First-principles data

hexagonal SrNb₄O₁₁ [P6₃22, No. 182], Va_O, Wyck. 12i, x/a = 0.06, y/b = 0.44, z/c = 0.65 / r2SCAN with HSE06 band edges (remark: further charges may be stable) / number of unpaired electrons in the +2 charge state: 0.00 / number of unpaired electrons in the +1 charge state: 1
Zn2TaN3 [Cmc21], Li on Zn's site / DD-RSH-CAM (remark: further charges may be stable) / (-1/0) level relative to the valence band maximum: 0.58 eV / (-1/0) level's depth below the conduction band minimum: 3.46 eV
rock-salt YTe, neutral Va_Y, Y-rich growth conditions / r2SCAN+rVV10 / unrelaxed E_form: 0.28 eV
beta-GeSe2 [P21/c], Al on Ge's site, site 4e at 0.33 0.69 0.23, in the growth that favours it most / r2SCAN+rVV10 with HSE06 band edges / formation energy in the +1 charge state with the Fermi level at the valence band maximum: 0.71 eV / formation energy in the 0 charge state with the Fermi level at the valence band maximum: 0.83 eV / formation energy in the -1 charge state with the Fermi level at the valence band maximum: 1.43 eV